First-principles data

Within MACE-MPA-0 (machine-learned potential), monoclinic AuAg₂Cu₂In₇ (P2, monoclinic) (-3% biaxial strain parallel to (001), zero out-of-plane strain) is found to have a strain energy per atom of 16.96 meV atom⁻¹ and a direction-averaged in-plane stress σ_ip (positive for tension) of -4.745 GPa.

monoclinic CrBiMoSb₃ (Pm, monoclinic) was studied in DFT-r2SCAN (remark: doubtful: it includes the strain energy of another functional's geometry), where its E_f equals 0.1 eV/atom.

B2 LaZn was studied in DFT-PBE (remark: without LO-TO splitting), where its highest Γ-point phonon frequency equals 113 cm-1.

Ni2InSb (Pmn21) was studied in DFT-PBEsol, where its density of states within about 0.2 eV of the Fermi energy equals 0.378 states/eV per atom.

Within PET-OMat-S (machine-learned potential), tetragonal PtRuGeSi (P4mm, tetragonal) is found to have an E_f of -0.3 eV/atom.

marcasite-type iron diselenide (under uniaxial strain of +3% in the [001] direction, other dimensions fixed) was studied in mBJ (remark: doubtful), where its calculated bandgap equals 1.2 eV. Experiment gives unstrained FeSe2 (Pnnm) a band gap of 0.9 eV.

Within DFT-PBEsol, trigonal NbSiC₂ (P3m1, trigonal) is found to have a density of states within about 0.4 eV of the Fermi energy of 0.411 states/eV per atom.

ScGe2SbSe5 (P3m1) (-1.5% biaxial strain in the (0001) plane) was studied in r2SCANh, where its calculated lowest direct bandgap equals 1.175 eV.